Computed values

With PBEsol, we obtain for MnNi<sub>5</sub>Ga<sub>6</sub> [No. 71] (under biaxial strain of +2% in the (001) plane, other dimensions fixed) (remark: not the ground state) a near-Fermi-level density of states (DOS, window half-width ≈ 0.4 eV) of 0.582 states/eV per atom, a spin polarization near E<sub>F</sub> of -6.93 %, a maximum local spin moment of 2.197 μB, an E<sub>strained</sub> − E<sub>unstrained</sub> of 9.878 meV per atom and an average in-plane stress (tensile positive) of 6.311 GPa.